Calculated properties

## Co$_3$Cr$_4$(PO$_4$)$_6$ in P$\bar{1}$
r2SCAN+U results
root-mean-square displacement of Co along one axis at 0 K: 0.042 Å
root-mean-square displacement of Cr along one axis at 0 K: 0.036 Å
root-mean-square displacement of P along one axis at 0 K: 0.037 Å
root-mean-square displacement of O along one axis at 0 K: 0.055 Å

## PbMgF$_6$ in R$\bar{3}$
r2SCAN meta-GGA results
root-mean-square displacement of Pb along one axis at 0 K: 0.032 Å
root-mean-square displacement of Mg along one axis at 0 K: 0.052 Å
root-mean-square displacement of F along one axis at 0 K: 0.067 Å